Within r2SCAN with spin–orbit coupling, electrons in the conduction band of calciotantite (CaTa₄O₁₁) is found to have a maximum power factor per unit relaxation time (PF/τ) at room temperature of 10 ×10¹⁰ W/(m K² s), a maximum power factor per unit relaxation time (PF/τ) at 600 K of 16 ×10¹⁰ W/(m K² s) and a maximum power factor per unit relaxation time (PF/τ) at 900 K of 20 ×10¹⁰ W/(m K² s).